a-InGaZnO4 model prepared by cooling at 270 K/ps, O atom (bonded to 2 Ga and 1 Zn at 1.81 to 1.94 Å), defect-free, melt-quenched sample 6
functional: HSE06 on r2SCAN geometries
remark: such values missed their lab check; a learned potential made the glass
¹⁷O quadrupole coupling constant (C_Q): 4.33 MHz